DFT results

| compound | space group | functional | remark | magnetization M [μ_B/atom] |
|---|---|---|---|---|
| Nb4Mn3Be5 | P-6m2 | r²SCAN | the magnetic order is undecided | 0.00 |
| Ba3Mg4Cd2Bi6 | C2/m | r²SCAN | - | 0.00 |